Y2HfN3 in I4/mmm, no. 139 by DFT (PBEsol) → c33 429.2 GPa, c44 137.5 GPa, VRH Poisson's ratio 0.204, longitudinal wave velocity of the polycrystalline aggregate 6.890 km s⁻¹, transverse elastic wave velocity in the polycrystal 4.200 km s⁻¹, Debye temperature Θ_D from the average sound velocity 584.7 K
ordered AlAs0.4Sb0.6 in Cm, no. 8 by DFT (PBEsol) (remark: doubtful) → effective mass of electrons 0.37 m₀
Fr2PdH6(110) in Fm-3m, no. 225, 12.8 Å film by MS1 → E_vac − E_VBM 5.25 eV
In5N3P2 in R3m, no. 160, neutral point defect V_{P} (site 1 of 2), 30-atom cell by r2SCAN meta-GGA → DOS near E_F (about ±0.4 eV) 0.128 states/eV per atom
InGa2TeSe2 in Cm, no. 8, 2D sheet, 2 layers by r2SCAN+D3(BJ)-ATM (remark: doubtful) → E_vac − E_VBM 5.28 eV
Ti3TaNb in C2/m, (110) surface, 12.8 Å film by optB88-vdW (remark: doubtful: it includes the strain energy of another functional's geometry) → surface energy 2.19 J m-2
Ruddlesden-Popper Rb3Cd2Cl7(100), 7.8 Å film by HISS+SOC → electron affinity (EA) 2.73 eV
LaZnSi(11-20) in P6_3/mmc, no. 194, 6.3 Å film by HSE06 hybrid DFT → calculated band gap 0.00 eV
Sr3Pt8Zn in Cm, no. 8, neutral point defect V_{Pt} (site 1 of 4), 36-atom cell by DFT (PBEsol) → DOS near E_F (about ±0.4 eV) 0.485 states/eV per atom
ZrTi2PdO in I4/mcm, N substituting for O, 1 in 6 by DFT (PBEsol) → substitution energy E_sub 1.36 eV
MgHf4S8 in C2/m, no. 12, neutral point defect Mg_{Hf} (site 1 of 2), 26-atom cell by r2SCAN+SOC → DOS near E_F (about ±0.4 eV) 0.280 states/eV per atom
ZrPdTe4 in P-3m1, no. 164 by OFR2 → DOS near E_F (about ±0.4 eV) 0.408 states/eV per atom
Ti2CrTa3C6 in C2/m, no. 12, neutral point defect Cr_{Ta} (site 1 of 2), 24-atom cell, from the pure elements by optPBE-vdW (remark: doubtful: it includes the strain energy of another functional's geometry) → formation enthalpy 1.56 eV
NaTi5Se8 in C2/m, no. 12, neutral point defect V_{Ti} (site 3 of 3), 28-atom cell by r2SCAN+SOC → DOS near E_F (about ±0.4 eV) 0.580 states/eV per atom
CoFCl in P2_1/m, no. 11 by GW (G0W0 from r2SCAN) → calculated band gap 4.30 eV
BaSr2Pd in Cmcm by MACE-MPA-0 (machine-learned potential) → bulk modulus B 20 GPa